Calculated properties

| compound | symmetry | system | functional | remark | result |
|---|---|---|---|---|---|
| gaseous AsH2(NEtMe) | - | name: (ethylmethylamino)arsine | binary-encounter-Bethe (BEB) theory on G0W0 levels//ωB97X-D3(BJ) | not checked against measurements | σ_ion (total, electron impact, 10 eV) 0.254 Å²; σ_ion (total, electron impact, 12 eV) 0.947 Å²; σ_ion (total, electron impact, 15 eV) 2.72 Å²; σ_ion (total, electron impact, 20 eV) 6.45 Å²; σ_ion (total, electron impact, 30 eV) 11.7 Å²; σ_ion (total, electron impact, 50 eV) 15.7 Å² |
| bulk PdCl2 crystal | Pnnm | etch reaction PdCl2(s) + HI(g) → PdClI(g) + HCl(g) | r2SCAN+rVV10 | another spin state is close in energy | overall reaction energy, normalised to the number of atoms removed 2.36 eV |
| HfO2 | - | recoiling O atom, monoclinic baddeleyite structure, axes a < b < c, β = 99°, bonded to 4 Hf, 192-atom cell at 0 K, kicked about 3° off [100], 61° from pointing at a bonded neighbour, on a line that passes 1.1 Å from the O atom 2.8 Å ahead, one trajectory after a recoil of 42.8 eV | PBEsol on r2SCAN geometries | not checked against measurements | stored defect energy after relaxation 5.41 eV |
| (111) diamond surface with H coverage | - | reaction Cl(g) + H* → HCl(g) (abstraction by a radical) at a surface C atom, 0.88 nm² cell | HSE06-D3(BJ)//r2SCAN+rVV10 | r2SCAN+rVV10 missed its lab check on barriers; its electronic state is in doubt; no saddle was found | activation energy from the adsorbed state 0.68 eV |
| C at an interstitial site near the interface between (1-100)-oriented 4H-SiC and its SiO2 overlayer | - | 1.2 Å into the amorphous SiO2 from interface 2, bonded to 1 C + 3 Si at charge +2, bonded to 4 Si at charge -2, Fermi level at the VBM of 4H-SiC, against graphite | HSE06 hybrid DFT | one site in one model; includes a wider rearrangement of the stack; the defect moves or rebonds away from this site; not converged with the cell's size; not checked against measurements | formation energy of the defect with charge q = 0 2.61 eV |
| amorphous In-Ga-Zn oxide (In:Ga:Zn = 5:1:6) | - | metal with a share of the trapped electrons at an O vacancy holding one H (charge -1; with two electrons trapped on metals) | LAK ΔSCF on r2SCAN geometries | not checked against measurements; a learned potential made the glass; without the cell's charged background, about 0.2 eV higher per unit of positive charge; most sites may ionize in a larger cell; some sites aren't minima in HSE06; some sites include a lasting rearrangement of the glass; most sites are probably less stable than at charge +1 | In 3d core-level shift (CLS) averaged over 29 In sites and referenced to the mean In binding energy in the defect-free film -0.38 eV; lowest In 3d chemical shift from the mean indium binding energy in the defect-free film (29 sites where the atom is indium) -1.02 eV; XPS binding-energy shift of In 3d from the indium average in the defect-free film (highest value among 29 sites where the probed atom is In) 0.19 eV; mean In 3d core-level binding-energy shift over the 10 sites bonded to 3 O (relative to the In mean in the defect-free film) -0.32 eV; In 3d XPS binding energy shift from the indium average of the defect-free film, mean of the 5 sites coordinated to 3 O and 1 H -0.44 eV; mean In 3d core-level binding-energy shift over the 11 sites bonded to 4 O (relative to the In mean in the defect-free film) -0.40 eV |
| hydroxylated bixbyite In2O3(111) surface with 3.4 bridging OH groups per nm² | - | O atom (in C2H5O; bonded to C, and to 2 In of the surface) of the adsorbed product of the step OH* + EtOH → OEt* + H2O, coverage 0.56 per nm² | r2SCAN ΔSCF on r2SCAN+rVV10 geometries | the product may have lower forms | O 1s core ionization energy (relative to the vacuum level of the surface with no adsorbate, calibrated using one experimental peak) 534.98 eV; O 1s core-level shift with respect to the substrate line 1.11 eV; initial-state contribution to the O 1s core-level shift relative to the substrate peak 0.26 eV; final-state (screening) contribution to the O 1s binding energy shift from the substrate line 0.85 eV |
| surface reaction cyclo[CH(CH2CH3)CH2CH2CH2CH2]* → cyclo[C(CH2CH3)CH2CH2CH2CH2]* + H* over the Al-terminated (10-11) plane of Ni2Al3 | - | - | RPBE//rev-vdW-DF2 | not checked against measurements | ΔE_rxn (species adsorbed separately) 0.03 eV |
| reaction Hf(NH2)Cp2Cl* → Hf(NH2)Cp2* + Cl* on Hf/N-terminated HfN(100) | - | - | rev-vdW-DF2 | this method missed its lab check | activation energy from the adsorbed reactant 0.27 eV |
| SiO2(101) (α-cristobalite, 4.9 single silanols/nm²) | - | band of the symmetric C-H stretch of CH3 bonded to N (5 modes per cell) at the reacting site after the step La-O-H* + Hf(NMe2)4 → La-O-Hf(NMe2)3* + HNMe2 (earlier: LaCp3 binds at O-H and loses Cp as CpH, then H2O replaces the grafted group's Cp with OH, releasing CpH (twice)), 1.6 nm² cell | r2SCAN+rVV10 | other bonds also changed, which the equation doesn't show; the product may have lower forms | mean bond distance of the stretching bonds 1.102 Å; Cartesian force constant of the bonded pair projected onto the bond axis 27.2 eV/Å² |
| amorphous indium-gallium oxide (3:1 In:Ga) | - | O atom (bonded to 2 In and 1 Ga; to 3 In and 1 Ga without the defect; 3.02 Å from the defect) at an O vacancy holding one H (charge +1; as H on metal; the missing O was bonded to 4 In; nearest metals In at 1.9 Å, In at 2.3 Å, In at 2.6 Å, In at 2.8 Å and In at 3.3 Å) | HSE06 on r2SCAN geometries | such values missed their lab check; a learned potential made the glass | ¹⁷O C_Q -4.26 MHz |
| reaction IrF6* → IrF5* + F* on Si-terminated IrSi(011) (axes b < a < c) precovered with 7.6 CH3 per nm² | - | 1.57 nm² cell | RPBE//rev-vdW-DF2 | the layer rearranges into a higher form than its reference, and a lower one may exist | activation energy from the adsorbed reactant 0.53 eV |
| near-interface Ga vacancy in a pseudomorphic Al0.25Ga0.75N/GaN(0001) heterostructure | - | 4.2 Å into the GaN from interface 2, the N face, (000-1), of GaN against Al0.25Ga0.75N, at a site bonded to 4 N, Fermi level at the VBM of GaN, against α-Ga | HISS | one site in one model; the defect moves or rebonds away from this site; a hybrid's energy for a metal is a doubtful reference; not checked against measurements | formation energy of the defect with charge q = +4 4.50 eV; formation energy of the defect with charge q = +2 6.40 eV |
| the aqueous cleavage of the Al-O bond of Al(OH)2(H2O)-OSi(OH)3 (a cluster model of a silicate of Al) by two HF | - | 3 further explicit waters, etchant at 1 mol/L, its parts already together, a path on which the metal first binds the new group | r2SCAN-D4/SMD//B3LYP-D4 | this method missed its lab check; includes the metal's uptake of water; the metal may hold too few waters; forms with a further bridge, which can be much lower, were left out | relative Gibbs energy of the pre-reactive complex (25 °C, separated reactants as zero) -46.0 kJ/mol |
| rock salt ZnO with Na on 4.17% of the cation sites and Al on 4.17% of the cation sites | - | stress-free, one quasi-random Zn44Na2Al2O48 cell | r2SCAN+rVV10 | the same calculation in HSE06 missed its lab check | computed band gap (counting any defect levels) 1.62 eV |
| the reaction N2H4* → 2 NH2* on Mo(110) precovered with 2.3 (EtCp) per nm² | - | 1.75 nm² cell | harmonic transition-state theory on rev-vdW-DF2 | this method missed its lab check on clean surfaces' barriers; any barrier to entering the layer is left out | log10 γ (reaction probability per gas-phase collision with the surface, no blocking by the layer, 300 °C) 0.0 |
| theta-aluminum(III) oxide | - | H-Hf pair (H(i)–Hf(Al)), charge 0, Cs symmetry, local vibrational mode: the 2nd highest of 3 | r2SCAN meta-GGA | - | fraction of the mode's kinetic energy localized on the defect's H atom 0.95; modal KE fraction (O neighbour, 2.18 Å from defect H) 0.03 |
| monoclinic (P21/c) HfO2 with Ti on 12.5% of the cation sites | - | clamped to the polar phase's (111) plane at 0% biaxial strain, in its own lowest orientation, one quasi-random Hf28Ti4O64 cell | r2SCAN+rVV10 | not checked against measurements; the monoclinic phase is strongly distorted | energy relative to the polar o-phase (Pca2_1) film 20.6 meV per formula unit |
| first intermediate along the aqueous HF2⁻-mediated breaking of the Si-Si bond in SiF3-SiH2OH (model cluster for silicon) | - | 3 further explicit waters, etchant at 1 mol/L, associative path; at this point: adduct | ωB97M-V/SMD//B3LYP-D4 | - | Si-Si WBO (bond to leaving group) 0.86; intrinsic atomic orbital (IAO) charge on the Si center 1.65 e; charge of the departing Si atom in the intrinsic atomic orbital basis 0.73 e |
| the reaction HCOOH* → HCOO* + H* on Rh(111) precovered with 1.9 (EtCp) per nm² | - | 1.57 nm² cell | RPBE//rev-vdW-DF2 | not checked against measurements | ΔE_rxn (species adsorbed separately) -0.75 eV |
| amorphous Ga-Zn oxide (Ga:Zn = 1:2) | - | Zn atom (bonded to 5 O; to 4 O without the defect; 3.94 Å from the defect) at an O vacancy (charge +2; the missing O was bonded to 2 Ga and 2 Zn; nearest metals Zn at 2.1 Å, Ga at 2.5 Å, Ga at 2.6 Å, Ga at 2.6 Å and Zn at 2.7 Å) | r2SCAN meta-GGA | such values missed their lab check; a learned potential made the glass | ⁶⁷Zn quadrupole coupling C_Q (eQV_zz/h) 26.5 MHz; electric field gradient asymmetry parameter 0.65 |
| Zn_2 on monolayer h-BN | - | lowest flat-lying form | r2SCAN+rVV10 | - | shortest Zn-Zn bond length in the cluster 3.01 Å; distance to the nearest surface B atom 3.30 Å; net atomic charge summed over the cluster, Bader method 0.04 e; cluster net spin magnetic moment from Hirshfeld analysis 0.0 μ_B; E_adh, frozen free-cluster reference (positive = bound) 0.30 eV |
| the reaction Cu(hfac)(vtms)(g) + 11/6 [AlH(CH3)2]3(g) → CuAl2(s) + AlH2(hfac)(g) + 5/2 Al(CH3)3(g) + vtms(g) + 7/2 CH4(g) | - | hfac: hexafluoroacetylacetonate, vtms: vinyltrimethylsilane, SiC5H12 | rev-vdW-DF2 | this method missed its lab check, putting depositions too far uphill | ΔE_rxn (electronic) -1.54 eV; ΔG_rxn (200 °C, each gas at 1 bar) -4.85 eV; ΔG_rxn (300 °C, each gas at 1 bar) -5.53 eV; ΔG_rxn (400 °C, each gas at 1 bar) -6.20 eV |
| amorphous phase of GeO2 | - | one NH3 molecule, at one cell's lowest site, centred 2.45 Å from the nearest atom of the undisturbed glass, closest contact H to O 1.96 Å | r2SCAN+rVV10 | not checked against measurements; a learned potential made the glass | insertion energy (from the gas phase, negative when bound) -1.36 eV; vibrational zero-point contribution to the solution energy E_sol 0.16 eV |